DFT results

formula	space group	case	functional	result	measured
rhombohedral sodium manganese iridium oxide Na2MnIrO6	No. 146	transition: Néel	PBE+U linear response	Weiss temperature from linear-response exchange parameters -603 K; width of the magnon spectrum calculated by linear response 100 meV; magnon velocity vm calculated by the linear-response method 28.0 km/s	-
tetragonal iron beryllium phosphide Fe4BeP	No. 97	transition: Curie	PBE linear response	Weiss temperature from linear-response exchange parameters 1422 K; width of the magnon spectrum calculated by linear response 582 meV	-
Fe2O3	C2	transition: Curie	r²SCAN linear response	Weiss temperature from linear-response exchange parameters -1495 K	Fe2O3 (hematite, R-3c): Curie-Weiss temperature = -2940 K
orthorhombic cesium cobalt scandium selenide CsCoScSe3	No. 63	transition: Néel	r²SCAN linear response	Weiss temperature from linear-response exchange parameters -224 K; width of the magnon spectrum calculated by linear response 44 meV; magnon velocity vm calculated by the linear-response method 26.3 km/s	-
CuCrF6	R-3	transition: Curie	PBE+U linear response	Weiss temperature from linear-response exchange parameters -424 K; width of the magnon spectrum calculated by linear response 194 meV; spin wave stiffness coefficient calculated by the linear-response method 1330 meV Å²	-
orthorhombic F17K5O4V10	No. 35	transition: Néel	r²SCAN+U linear response	Weiss temperature from linear-response exchange parameters -745 K	-
tetragonal manganese niobium oxide MnNbO4	No. 109	transition: Curie	PBE+U linear response	Weiss temperature from linear-response exchange parameters 193 K; width of the magnon spectrum calculated by linear response 47 meV; spin wave stiffness coefficient calculated by the linear-response method 50 meV Å²	MnNbO4 (rutile, P42/mnm): Curie-Weiss temperature = -60 K (fit 78 to 295 K, magnetic susceptibility)
orthorhombic cobalt iron technetium oxide CoFe2TcO6	No. 33	-	r²SCAN linear response	Weiss temperature from linear-response exchange parameters -935 K	-
monoclinic potassium manganese oxide K2Mn5O10	No. 12	transition: Curie	PBE+U linear response	Weiss temperature from linear-response exchange parameters 224 K; width of the magnon spectrum calculated by linear response 69 meV; spin wave stiffness coefficient calculated by the linear-response method 63 meV Å²	-
CoMnS2	Pmc21	transition: Curie	r²SCAN linear response	Weiss temperature from linear-response exchange parameters -937 K	-
triclinic lead tungsten technetium oxide Pb3W2Tc2O13	No. 1	transition: Néel	r²SCAN linear response	Weiss temperature from linear-response exchange parameters -271 K	-
tetragonal strontium iron oxide Sr3FeO5	No. 123	transition: Curie	r²SCAN linear response	Weiss temperature from linear-response exchange parameters 1037 K; width of the magnon spectrum calculated by linear response 309 meV	-
tetragonal Mn3Os intermetallic	No. 139	transition: Néel	PBE linear response	Weiss temperature from linear-response exchange parameters -1095 K	-
orthorhombic LuFeCo intermetallic	No. 74	transition: Curie	PBE linear response	Weiss temperature from linear-response exchange parameters 1147 K; width of the magnon spectrum calculated by linear response 736 meV; spin wave stiffness coefficient calculated by the linear-response method 686 meV Å²	-
chalcopyrite AgFeSe2	-	transition: Néel	r²SCAN linear response	Weiss temperature from linear-response exchange parameters -1138 K; width of the magnon spectrum calculated by linear response 143 meV; magnon velocity vm calculated by the linear-response method 60.3 km/s	-
rhombohedral silver rhenium iodide Ag2ReI6	No. 148	transition: Néel	r²SCAN linear response	Weiss temperature from linear-response exchange parameters -193 K	-